Computed values

Sc4CuC2Sb [P-6m2], Ga substituting for Sb, 1 in 4; r²SCAN; substitution energy E_sub 0.32 eV
Sc₃P [Pnma], Mg dopant on a Sc site (3-fold site), 1/24 substitution; r2SCAN+D3(BJ)-ATM; substitution energy E_sub 0.73 eV
Sc₂HfRu₃ [P3̄m1], Pd dopant on a Ru site (next to 1 Hf and 7 Sc), 1/18 substitution; PET-OMat-S (machine-learned potential); substitution energy E_sub -1.10 eV
Hf₃Ti₇Ga₃Sb₃ [P6̄2m], Ge dopant on a Sb site, 1/6 substitution; MACE-MPA-0 (machine-learned potential); substitution energy E_sub -0.47 eV
cubic BaF₂, Ca dopant on a Ba site, 1/8 substitution; PET-OMat-S (machine-learned potential); substitution energy E_sub 0.40 eV
Ti₂Sn₃Se₁₀ [P1̄], Ge dopant on a Sn site (site 2 of 2), 1/6 substitution; LDA (remark: doubtful: it includes the strain energy of another functional's geometry); substitution energy E_sub 0.41 eV
Pt3Ni5 [Cmmm], Pd substituting for Pt (next to 8 Ni and 4 Pt), 1 in 12; PET-OMat-S (machine-learned potential); substitution energy E_sub 0.21 eV
Ca₃Pt₄Zn₇ [P1̄], Ta dopant on a Ca site (18-fold site), 1/6 substitution; MACE-MPA-0 (machine-learned potential); substitution energy E_sub 2.34 eV
monoclinic Ag₂CO₃, Co dopant on a C site, 1/6 substitution; SOGGA11 (remark: doubtful: it includes the strain energy of another functional's geometry); substitution energy E_sub 3.09 eV
Zr3V2C5 [R-3m], Ti substituting for Zr (site 2 of 2), 1 in 12; GGA-PBEsol (remark: doubtful: the cells may differ in a second way, such as a distortion that only some of them made, so their differences needn't come from the stated change); substitution energy E_sub 0.00 eV
SrGaSi [P-6m2], Ge substituting for Ga, 1 in 8; GGA-PBEsol; substitution energy E_sub 0.30 eV
HfZrCS [P3̄m1], Br dopant on a S site, 1/8 substitution; r2SCAN+SOC (remark: doubtful: it includes the strain energy of another functional's geometry); substitution energy E_sub 2.39 eV
ordered ZnSe₀.₈Te₀.₂ [Cm], Ga dopant on a Zn site (next to 3 Se and 1 Te), 1/15 substitution; r²SCAN; substitution energy E_sub 1.55 eV
FrRb2Au3Bi2 [R-3m], Ge substituting for Bi, 1 in 8; r²SCAN (remark: doubtful); substitution energy E_sub 0.75 eV
Zn₂WO₄ [C2/c], S dopant on an O site (3-fold site), 1/16 substitution; rev-vdW-DF2 (remark: doubtful: it includes the strain energy of another functional's geometry); substitution energy E_sub 3.33 eV
La₂InSi₂ [P4/mbm], Ge dopant on a Si site, 1/12 substitution; r2SCAN+SOC (remark: doubtful: it includes the strain energy of another functional's geometry); substitution energy E_sub -0.26 eV
PtPS [P213], Br substituting for S, 1 in 16; r²SCAN; substitution energy E_sub 1.62 eV
MgSc₆SnN₈ [P4̄2m], S dopant on a N site (next to 1 Mg and 3 Sc), 1/16 substitution; r2SCAN+D3(BJ)-ATM (remark: doubtful: it includes the strain energy of another functional's geometry); substitution energy E_sub 0.47 eV
zinc-blende BeSe [F4̄3m], C dopant on a Be site, 1/27 substitution; r²SCAN; substitution energy E_sub 6.71 eV
BaAuGe [P63/mmc], Zn substituting for Au, 1 in 8; HSE06; substitution energy E_sub 0.18 eV
Y₃Se₂ [P3̄m1], Cl dopant on a Se site, 1/14 substitution; SevenNet-0 (machine-learned potential); substitution energy E_sub 0.51 eV
In₅Ga₂As₇ [Cm], Ge dopant on a Ga site (site 1 of 2), 1/6 substitution; r2SCAN+D3(BJ)-ATM (remark: doubtful: it includes the strain energy of another functional's geometry); substitution energy E_sub 1.16 eV
TiWMo2Co12 [P-6m2], V substituting for Mo, 1 in 6; GGA-PBEsol; substitution energy E_sub -0.38 eV
GeTiTe₃, I dopant on a Te site in a sheet, 1/24 substitution; LDA (remark: doubtful: it includes the strain energy of another functional's geometry); substitution energy E_sub -1.13 eV